Computed values

- KNaEuNbO5 (P4/nmm, No. 129): r2SCAN root-mean-square displacement of niobium along the c axis at 298 K 0.068 Å, root-mean-square displacement of niobium perpendicular to the c axis at 298 K 0.072 Å, root-mean-square displacement of oxygen along the c axis at 298 K 0.114 Å, root-mean-square displacement of oxygen perpendicular to the c axis at 298 K 0.093 Å
- CaSc(BO3)2 (R-3, No. 148): r2SCAN root-mean-square displacement of calcium along the c axis at 298 K 0.093 Å, root-mean-square displacement of calcium perpendicular to the c axis at 298 K 0.103 Å, root-mean-square displacement of scandium along the c axis at 298 K 0.109 Å, root-mean-square displacement of scandium perpendicular to the c axis at 298 K 0.089 Å, root-mean-square displacement of boron along the c axis at 298 K 0.094 Å, root-mean-square displacement of boron perpendicular to the c axis at 298 K 0.089 Å
- Rb2MnO3 (Cmcm, No. 63): r2SCAN+U rms displacement u_rms of O along [100] at T = 298 K 0.132 Å, square root of the b-axis mean-square displacement of O at 298 K 0.120 Å, root-mean-square displacement of oxygen along the c axis at 298 K 0.107 Å
- C8H8Br2 (P21/c, No. 14): r2SCAN+rVV10 rms displacement u_rms of Br along [100] at T = 298 K 0.182 Å, square root of the b-axis mean-square displacement of Br at 298 K 0.181 Å, root-mean-square displacement of bromine along the c axis at 298 K 0.182 Å
- Ba3Ga2N4 (Pnna, No. 52): r2SCAN rms displacement u_rms of Ba along [100] at T = 298 K 0.100 Å, square root of the b-axis mean-square displacement of Ba at 298 K 0.109 Å, root-mean-square displacement of barium along the c axis at 298 K 0.101 Å, rms displacement u_rms of Ga along [100] at T = 298 K 0.082 Å, square root of the b-axis mean-square displacement of Ga at 298 K 0.074 Å, root-mean-square displacement of gallium along the c axis at 298 K 0.084 Å
- Bi2ScInO6 (R3, No. 146): r2SCAN root-mean-square displacement of bismuth along the c axis at 298 K 0.083 Å, root-mean-square displacement of bismuth perpendicular to the c axis at 298 K 0.089 Å, root-mean-square displacement of scandium along the c axis at 298 K 0.080 Å, root-mean-square displacement of scandium perpendicular to the c axis at 298 K 0.074 Å, root-mean-square displacement of indium along the c axis at 298 K 0.079 Å, root-mean-square displacement of indium perpendicular to the c axis at 298 K 0.072 Å
- V2O3 (divanadium trioxide) (Iba2, No. 45): r2SCAN+U rms displacement u_rms of V along [100] at T = 298 K 0.059 Å, square root of the b-axis mean-square displacement of V at 298 K 0.058 Å, root-mean-square displacement of vanadium along the c axis at 298 K 0.060 Å, rms displacement u_rms of O along [100] at T = 298 K 0.068 Å, square root of the b-axis mean-square displacement of O at 298 K 0.067 Å, root-mean-square displacement of oxygen along the c axis at 298 K 0.068 Å
- Cs3TaSe4 (Pnma, No. 62): r2SCAN+rVV10 rms displacement u_rms of Se along [100] at T = 298 K 0.160 Å, square root of the b-axis mean-square displacement of Se at 298 K 0.191 Å, root-mean-square displacement of selenium along the c axis at 298 K 0.168 Å
- Na2UTeO7 (Ama2, No. 40): r2SCAN rms displacement u_rms of Te along [100] at T = 298 K 0.053 Å, square root of the b-axis mean-square displacement of Te at 298 K 0.059 Å, root-mean-square displacement of tellurium along the c axis at 298 K 0.071 Å, rms displacement u_rms of O along [100] at T = 298 K 0.094 Å, square root of the b-axis mean-square displacement of O at 298 K 0.101 Å, root-mean-square displacement of oxygen along the c axis at 298 K 0.106 Å
- FeRh2Se4 (C2/m): r2SCAN rms displacement u_rms of Se along [100] at T = 298 K 0.089 Å, square root of the b-axis mean-square displacement of Se at 298 K 0.080 Å, root-mean-square displacement of selenium along the c axis at 298 K 0.079 Å
- CsAuTe (Pmma): r2SCAN+rVV10 rms displacement u_rms of Te along [100] at T = 298 K 0.153 Å, square root of the b-axis mean-square displacement of Te at 298 K 0.178 Å, root-mean-square displacement of tellurium along the c axis at 298 K 0.147 Å
- CuAuGa2O4 (P-6m2): r2SCAN root-mean-square displacement of oxygen along the c axis at 298 K 0.065 Å, root-mean-square displacement of oxygen perpendicular to the c axis at 298 K 0.071 Å